CH₃CH₂OH* → CH₂CH₂OH* + H* on Ru(0001) precovered with 5.9 CH₃/nm², A = 1.02 nm² | RPBE//rev-vdW-DF2 (remark: the reactant is unbound in this method, so this means little) | activation barrier from the adsorbed reactant 1.22 eV
amorphous Ga-Zn oxide (Ga:Zn = 2:1), O atom (bonded to 2 Ga and 2 Zn; 3.68 Å from the defect) at interstitial H (charge -1; as a hydroxyl; nearest metals Ga at 2.3 Å, Zn at 2.4 Å, Ga at 2.5 Å, Ga at 2.5 Å and Zn at 2.7 Å) | HSE06 on r2SCAN geometries (remark: such values missed their lab check; a learned potential made the glass; metals trap two of the electrons; includes a lasting rearrangement of the glass) | quadrupole coupling C_Q of ¹⁷O 3.06 MHz
alpha-quartz silica in P3₂21, tin–vacancy complex (Sn_Si–Vac_Si), M_tot = 0 μ_B at q = -2, M_tot = 1 μ_B at q = -3 | DD-r2SCAN (remark: the same atoms are lower as another defect; it has rearranged away from the named sites; one charge is never the lowest (negative U); an unsure charge correction) | transition level above valence band (-2/-3) 8.78 eV | transition level below conduction band (-2/-3) 1.80 eV
diamond (carbon), aluminum–sulfur complex (Al_C–S_C), most favourable atomic arrangement for each defect charge | HSE | change in formation energy at a hydrostatic volume change of -1.5% (charge -1, Fermi level at the valence band top) 834 meV | change in formation energy at a hydrostatic volume change of +1.5% (charge -1, Fermi level at the valence band top) -818 meV | change in formation energy at -2% biaxial strain in the (001) plane in the most favourable orientation (charge -1, Fermi level at the valence band top) 1525 meV | change in formation energy at +2% biaxial strain in the (001) plane in the most favourable orientation (charge -1, Fermi level at the valence band top) -2704 meV | change in formation energy at -1% strain under uniaxial stress along [110] in the most favourable orientation (charge -1, Fermi level at the valence band top) 258 meV | change in formation energy at +1% strain under uniaxial stress along [110] in the most favourable orientation (charge -1, Fermi level at the valence band top) -972 meV
MgO in Fm-3m, F on O's site next to Sc on Mg's site, charge +1, spin 1/2, about C2v symmetry, nucleus: O with 6 Mg at 2.09 to 2.10 Å, 4.7 Å from the atom with the most spin, mean of 2 alike | HSE | isotropic ¹⁷O hyperfine coupling a -1.24 MHz | axial ¹⁷O hyperfine coupling b (A∥ = a + 2b) -0.19 MHz | quadrupole coupling eQVzz/h of ¹⁷O 0.16 MHz | field-gradient asymmetry η 0.06 | net spin on the atom (in its Voronoi cell) 0.001 electrons
surface reaction in which Rh(cod)(Cp)* splits into Rh(cyclo[CH₂CH₂CHCHCH₂CHCHCH])(Cp)* and H* on a Rh(100) slab, cod: 1,5-cyclooctadiene | harmonic transition-state theory on RPBE//rev-vdW-DF2 | log10 of the forward rate constant in s⁻¹ (200 °C) 2.3 | log10 of the forward rate constant in s⁻¹ (300 °C) 4.2 | log10 of the forward rate constant in s⁻¹ (400 °C) 5.5 | log10 of the reaction probability per collision from the gas (300 °C) -11.0
monoclinic HfO2 in P21/c, Sc on Hf's site next to Si on Hf's site, charge 0, spin 1/2, about C1 symmetry, nucleus: Sc with 6 O at 2.05 to 2.27 Å, part of the defect, 3.04 Å from the atom with the most spin | HSE (remark: transition-metal guests' couplings missed their lab check; a lower, rearranged state exists) | isotropic ⁴⁵Sc hyperfine coupling a 0.36 MHz | axial ⁴⁵Sc hyperfine coupling b (A∥ = a + 2b) 0.79 MHz
otherwise uncovered AlN(101̄0), reaction Al(CH3)2* → AlCH3* + CH3* (decomposition of an adsorbed fragment; the group's CH3 moves to a surface Al atom that is three or more bonds from its site, and its Al atom bonds to a surface N atom that is two bonds from its site) at two bonded surface atoms (Al-H and N-Al(CH3)2), simulation cell of area 1.23 nm² | HSE06-D3(BJ)//r2SCAN+rVV10 (remark: r2SCAN+rVV10 missed its lab check on barriers) | activation barrier 0.16 eV | reverse barrier 0.47 eV
Pt adatom on Nb(100) | transition-state theory on RPBE with r2SCAN+rVV10's prefactor (remark: the same calculation in r2SCAN+rVV10 missed its lab check on barriers) | rate per path of hopping in the easiest direction (25 °C) 5e-07 s⁻¹ | rate per path of hopping in the easiest direction (100 °C) 0.0027 s⁻¹ | rate per path of hopping in the easiest direction (250 °C) 49 s⁻¹ | rate per path of hopping in the easiest direction (400 °C) 11000 s⁻¹
hafnon (hafnium silicate), substitutional fluorine impurity at the oxygen site (F_O), M_tot = 0 μ_B at q = +1, M_tot = 1 μ_B at q = 0 | HSE (remark: one charge is never the lowest (negative U); such energies were too low in their lab check) | vertical photoionization energy (electron release from charge 0) 4.29 eV | vertical emission energy if radiative (hole capture at charge 0) 2.95 eV
OH⁻/N(CH₃)₄⁺-driven aqueous cleavage of the Si-O bond in the SiO_xN_y model cluster Si(NH₂)₂(OH)-OSiH₃, with 3 extra water molecules treated explicitly, 1 mol L⁻¹ preassembled etchant, via an associative pathway | LC-ωPBE-D3(BJ)/SMD//B3LYP-D4 (remark: this method missed its lab check) | Gibbs energy barrier at 25 °C (largest rise from the reactants or any minimum reached first) 49.9 kJ/mol | log10 of the Eyring rate per bond in s⁻¹ (25 °C, 1 mol/L of preassociated etchant) 4.0
gaseous PH(NEt2)2, name: bis(diethylamino)phosphine | G0W0@ωB97X-D3(BJ)//ωB97X-D3(BJ) | binding energy of occupied level 1 (counted from the highest, with levels of like energy grouped) 8.1 eV | binding energy of occupied level 2 (counted from the highest, with levels of like energy grouped) 8.6 eV | binding energy of occupied level 3 (counted from the highest, with levels of like energy grouped) 9.3 eV | binding energy of occupied level 4 (counted from the highest, with levels of like energy grouped) 11.8 eV | binding energy of occupied level 5 (counted from the highest, with levels of like energy grouped) 12.2 eV | binding energy of occupied level 6 (counted from the highest, with levels of like energy grouped) 12.4 eV
transition state for conversion of Ta(OH)₂F₃ and H₂O into Ta(OH)₃F₂ and HF by homogeneous vapor-phase protonolysis, reaction path with 2S+1 = 1 | ωB97X-D3(BJ) | magnitude of the imaginary frequency 183 cm-1 | total Hirshfeld charge on the first reactant's atoms -0.04 e
pristine Ir(111) slab, band of the symmetric C-H stretch of CH3 bonded to C (one mode per cell) at the reacting site before the step Et* + H* → C2H6 (earlier: C2H6 dissociates at a bond to H), simulation cell of 1.0 nm² | rev-vdW-DF2 (remark: such values missed their lab check in r2SCAN+rVV10) | harmonic wavenumber 2865 cm-1
CO/Si(100)-(2×1)-Br (one Br bonded to each dimer atom), adsorbed without dissociation, 0.85/nm² | r2SCAN+rVV10 (remark: not checked against measurements) | adsorption energy (negative if bound) -0.12 eV
pristine copper (111) substrate, C atom (in a molecule with no bond to the surface; bonded to 2 H and 2 C) of intact adsorbed Si(nPr)Cl3, surface concentration Γ = 1.14 nm⁻² | r2SCAN ΔSCF on r2SCAN+rVV10 geometries (remark: its lab check passed, but had no case like this; at best metastable, as a reacted form is lower) | core-level C 1s binding energy (from the Fermi level, calibrated to one measured line) 285.03 eV
pristine (110) face of NiAl, ordered monolayer of the alkyne C14H26 (R-C≡CH → RCC* + ½ H2, R = dodecyl), 3.46 molecules per square nanometre, with 2 in the computational cell | optB88-vdW on rev-vdW-DF2 geometries (remark: not checked against measurements) | reaction energy per molecule (from the uncoated surface and the gas, negative if favourable) -2.35 eV
tungsten carbide (WC) in P6̄m2, Pᵢ diffusion, stable site: P in place of C, C pushed out, slowest path, the [001] direction | r2SCAN+rVV10 + harmonic transition-state theory on rescaled r2SCAN geometries and vibrations (remark: not checked against measurements; the small cell strains the interstitial, raising its energy; the small cell strains the saddle, raising its energy; the barrier within one plane is at rougher settings; one saddle of the network is mostly a move of host atoms, with an assumed prefactor; one hop wasn't confirmed by a DFT saddle, so a barrier may be higher; most of the impurity would be trapped at vacancies, so a measured diffusivity would be lower) | log10 of the diffusivity in m²/s (100 °C) -67.4 | log10 of the diffusivity in m²/s (400 °C) -40.4 | log10 of the diffusivity in m²/s (800 °C) -27.9 | activation energy of diffusion (Arrhenius slope at 400 °C) 4.48 eV | log10 of the diffusion prefactor D0 in m²/s (400 °C) -6.9
the aqueous cleavage of the Si-O bond of Si(OH)3-OC(O)CH3 (a cluster model of deposited SiO2) by HF with H3O⁺, 3 further explicit waters, etchant at 1 mol/L, its parts already together, associative path | ωB97M-V/SMD//B3LYP-D4 (remark: this method missed its lab check) | Gibbs energy barrier at 25 °C (largest rise from the reactants or any minimum reached first) 47.5 kJ/mol | log10 of the Eyring rate per bond in s⁻¹ (25 °C, 1 mol/L of preassociated etchant) 4.5
HfZrO4 in Pc, Mn on Hf's site, polar orthorhombic phase, Hf and Zr in alternate (001) planes, charge +1, spin 2, about C1 symmetry, nucleus: Zr with 7 O at 2.02 to 2.33 Å, 3.28 Å from the atom with the most spin | DD-PBE0 on HSE06 geometries (remark: a state with opposed spins is lower; the ground state is unsure) | net spin on the atom (in its Voronoi cell) 0.004 electrons
F outdiffusion at θ-CuAl₂(001) (Al termination), F coverage 5.5 atoms/nm² (4 per cell), most weakly bound atom moving from its most stable subsurface site (depth ≤ 2.15 Å) to its most stable surface site, the rest staying adsorbed | rev-vdW-DF2 (remark: not checked against measurements; the saddle leads to a state with another adatom moved) | overall barrier (without zero-point energy) 0.61 eV | zero-point correction to the barrier -0.03 eV
a free-standing (101) film of 6 cation layers cut from anatase (I41/amd) TiO2, 2×1 cell, bare, doped with 1 Zr for Ti per 39 Å² cell, dopants in the middle layers | r2SCAN+rVV10 (remark: not checked against measurements) | mean effective coordination number of Zr 5.9 | mean bond length of Zr 2.050 Å | mean Bader charge of Zr 2.67 e | mean change in the bond vectors far from the dopants 0.01 Å
gallium nitride (GaN), aluminum–hydrogen complex (Al_Ga–Hᵢ), M_tot = 1 μ_B at q = 0, M_tot = 0 μ_B at q = -1 | r2SCAN + one-dimensional multiphonon theory with HSE06 coupling (remark: one charge is never the lowest (negative U); the pair isn't bound at some charges; such values missed their lab check badly, and real capture can be far faster) | direct multiphonon capture cross-section at 300 K (electron capture at charge 0) 5.6e-14 cm²
low-density non-crystalline InGaZnO₄ (mass density 5.24 g/cm³), O atom (neighbours Ga at 1.78 Å (which has 4 O), Ga at 1.89 Å (4 O), Zn at 1.93 Å (4 O); 3.51 Å from the defect) at an O vacancy with one H 4.2 Å away (charge -1; as H on metal; the missing O was bonded to 2 In and 1 Zn; the metals nearest to the vacant site are In at 1.6 Å, In at 1.8 Å, Zn at 2.2 Å, Zn at 2.6 Å and In at 3.4 Å) | HSE06 ΔSCF on r2SCAN geometries (remark: not checked against measurements; a learned potential made the glass; metals trap two of the electrons, and in HSE06 such forms are almost never as stable as charge +1; without the cell's charged background, about 0.2 eV higher per unit of positive charge) | core-level O 1s binding-energy shift (relative to its element's mean in the defect-free film) -0.10 eV